{"formula": "Au2Sc5Si2", "sg": "No. 64", "xc": "DFT (r2SCAN)", "Au-site Vzz [×10²¹ V/m²]": -24.6, "EFG asymmetry parameter η at the Au site": 0.34, "Au quadrupolar coupling magnitude [MHz]": 326, "Au NQR frequency ν_NQR (highest line) [MHz]": 166}
{"formula": "Al3AuGe2Sr3", "sg": "No. 189", "xc": "DFT (r2SCAN)", "Au-site Vzz [×10²¹ V/m²]": -0.70, "EFG asymmetry parameter η at the Au site": 0.00}
{"formula": "AuGa2La2", "sg": "No. 12", "xc": "DFT (r2SCAN)", "Au-site Vzz [×10²¹ V/m²]": 31.7, "EFG asymmetry parameter η at the Au site": 0.30, "Au quadrupolar coupling magnitude [MHz]": 419, "Au NQR frequency ν_NQR (highest line) [MHz]": 213}
{"formula": "La6Co2Pt", "sg": "P-31m", "xc": "r2SCAN+rVV10", "Pt-site Vzz [×10²¹ V/m²]": -4.37, "EFG asymmetry parameter η at the Pt site": 0.00}
{"formula": "AuCuPt2", "sg": "No. 166", "xc": "DFT (r2SCAN)", "Pt-site Vzz [×10²¹ V/m²]": -3.32, "EFG asymmetry parameter η at the Pt site": 0.00}
{"formula": "Mn6FePt", "sg": "P4/mmm", "xc": "DFT (r2SCAN)", "Pt-site Vzz [×10²¹ V/m²]": -0.56, "EFG asymmetry parameter η at the Pt site": 0.00}
{"formula": "La3NiPt", "sg": "No. 11", "xc": "DFT (r2SCAN)", "Pt-site Vzz [×10²¹ V/m²]": -21.0, "EFG asymmetry parameter η at the Pt site": 0.15}
{"formula": "AuPt2Zn5", "sg": "No. 139", "xc": "DFT (r2SCAN)", "Pt-site Vzz [×10²¹ V/m²]": -3.29, "EFG asymmetry parameter η at the Pt site": 0.00, "Au-site Vzz [×10²¹ V/m²]": -10.5, "EFG asymmetry parameter η at the Au site": 0.00, "Au quadrupolar coupling magnitude [MHz]": 139, "Au NQR frequency ν_NQR (highest line) [MHz]": 69.4}